DFT results

formula	space group	case	functional	remark	highest optical phonon frequency at Γ [cm^-1]
B2 NiAl	Pm-3m	-	DFT (PBE)	doubtful: differences from other cells or methods may come from unequal k-meshes, smearings or other settings; without LO-TO splitting	291
AlGa2NSb2	No. 119	-	PET-MAD-S 1.6 (machine-learned potential)	without LO-TO splitting	405
wurtz-stannite SnCdLi2S4	-	under biaxial strain of +1.2% in the (001) plane	DFT (r2SCAN)	without LO-TO splitting	387
HgPbS2	No. 166	-	DFT-LDA	without LO-TO splitting	242